DFT results

Compound  System  Theory  Remark  Thermodynamic threshold energy at 0 K [eV]
SbF⁺ formation from gas-phase SbHF (e⁻ + SbHF → SbF⁺ + H + 2e⁻)  -  ωB97M-V//ωB97X-D3(BJ)  not checked against measurements  11.13
dissociative electron attachment to gas-phase P(CF$_{3}$)$_{3}$ producing P(CF$_{3}$)$_{2}$⁻ and CF$_{3}$  -  PBE0-D3(BJ)//ωB97X-D3(BJ)  not checked against measurements  0.10
gas-phase dissociative ionization e⁻ + ScH(NHMe)2 → Sc(NHMe)2⁺ + H + 2 e⁻  -  r2SCAN-D4//ωB97X-D3(BJ)  not checked against measurements  8.46
electron-impact ion-pair formation from gas-phase SnOCl giving SnCl⁺ and O⁻  -  ωB97M-V//ωB97X-D3(BJ)  not checked against measurements  9.06
the gas-phase dissociative ionization e⁻ + SiMe(OMe) → Si(OMe) + CH3⁺ + 2 e⁻  -  B2GP-PLYP-D3(BJ)//ωB97X-D3(BJ)  not checked against measurements  12.84
gas-phase dissociative electron attachment e⁻ + CH2=CMeCOOMe → CH3OC(O)CCH2⁻ + CH3  parent molecule: methyl methacrylate  CCSD(T)//ωB97X-D3(BJ)  not checked against measurements  2.64
gas-phase dissociative ionization e⁻ + EtCOOH → C2H5 + HOCO⁺ + 2 e⁻  parent molecule: propionic acid  r2SCAN-D4//ωB97X-D3(BJ)  -  11.82
dissociative electron attachment to gas-phase SiCl(NCO) producing SiCl⁻ and NCO  -  ωB97M-V//ωB97X-D3(BJ)  not checked against measurements  3.66
the gas-phase dissociative electron attachment e⁻ + Rh(O)H2 → Rh(O)H + H⁻  -  CCSD(T)//ωB97X-D3(BJ)  not checked against measurements; some of this molecule's thresholds have a large triples correction  1.79
gas-phase dissociative ionization e⁻ + GeMeI → GeMe + I⁺ + 2 e⁻  -  PBE0-D3(BJ)//ωB97X-D3(BJ)  not checked against measurements  13.31
the gas-phase dissociative ionization e⁻ + GeH2(CO) → GeH(CO) + H⁺ + 2 e⁻  -  B2GP-PLYP-D3(BJ)//ωB97X-D3(BJ)  not checked against measurements  16.25
the gas-phase dissociative electron attachment e⁻ + RuI3 → RuI2⁻ + I  -  PBE0-D3(BJ)//ωB97X-D3(BJ)  not checked against measurements  -1.12